When Al5As3S3 [Pmm2] is calculated with G0W0 from r²SCAN, with spin-orbit coupling where it matters, at 300 K, the DOS mass of holes mdh from G0W0 quasiparticle bands is 1.05 m_e. We ran r2SCAN on YTi2O5 [Pmmn] and found that its net magnetization is 0.0 μB per atom.